| compound | system | method | remark | energy of reactive adsorption from the gas phase, negative for exothermic adsorption [eV] |
|---|---|---|---|---|
| adsorbed HI on hydroxylated alpha-Al2O3(0001), 15.3 bridging OH/nm² | coverage 0.73 per nm², reacted: split into I (unbound) and H (on O), 1 I-H bond opened | rev-vdW-DF2//r2SCAN+rVV10 | not checked against measurements; other products may be lower | -1.12 |
| HBr adsorbed on amorphous Si3N4 with 4.3 NH2 and 4.3 NH per nm² | coverage 0.86 per nm², reacted: split into Br (unbound) and H (on N), 1 Br-H bond opened | ωB97M-V//r2SCAN+rVV10 | not checked against measurements; one small patch, and a learned potential made the glass; the surface is metastable, as it has a lower form; other products may be lower | -1.48 |
| acetic acid adsorbed on Si(110), with one H on each top Si atom | coverage 0.80 per nm², reacted: C2H5O2 (with H from the surface, on Si) | ωB97M-V//r2SCAN+rVV10 | not checked against measurements; other products may be lower | -1.11 |
| adsorption system of Si2H6 on hydroxylated TiO2(001) (anatase), 4.7 terminal OH nm^-2 | coverage 0.78 per nm², reacted: split into SiH4 (unbound) and SiH2 (on O), 1 Si-Si and 1 Si-H bonds opened and 1 Si-H bond formed | rev-vdW-DF2//r2SCAN+rVV10 | not checked against measurements; electrons probably enter the slab's conduction band, so it's sensitive to the cell and method; the real surface's reconstruction is left out; other products may be lower | -1.82 |
| O3 on Ru(0001)-(1×1)-H with H in fcc hollow sites | coverage 0.99 per nm², reacted: split into O2H2 (with H2 from the surface, on Ru) and O (on Ru), 1 O-O bond opened | vdW-DF2 | not checked against measurements; other products may be lower | -4.92 |
| Cl2 on Ir(111) precovered with 0.25 ML O in fcc sites, (2×2) cell | coverage 0.98 per nm², reacted: split into 2 × Cl (on Ir), 1 Cl-Cl bond opened | RPBE | not checked against measurements; other products may be lower | -2.03 |
| BH3 on partially silylated alpha-cristobalite SiO2(101) with 2.4 OSiMe3 and 2.4 OH per nm² | coverage 0.61 per nm², reacted: BCH6 (with CH3 from the surface, on Si) | r2SCAN+rVV10 | not checked against measurements; one of several forms of this termination; counts from the monomer, though the vapour can be largely dimers; other products may be lower | -0.91 |
| SiMe3(NEt2) adsorbed on bare Co(0001) | coverage 0.68 per nm², reacted: split into SiC6H16N (on Co) and CH3 (on Co), 1 Si-C bond opened | rev-vdW-DF2 | the same calculation in r2SCAN+rVV10 missed its lab check; other products may be lower | -1.37 |